DFT results

Within DFT-PBEsol, rhombohedral K2BaMo2O8 (space group R-3m) (+1% strain applied along the [1-100] axis) is found to have a computed min. direct gap of 4.582 eV.
Within DFT-r2SCAN, tetragonal Hf4RhAg (space group P4/mmm) is found to have a theoretical density of 13.08 g/cm^3, a ⟨d_NN⟩ of 2.910 Å, a lattice parameter a of 3.233 Å, a cell length c of 11.23 Å and an average of the 12 shortest interatomic distances from the Ag site of 3.076 Å.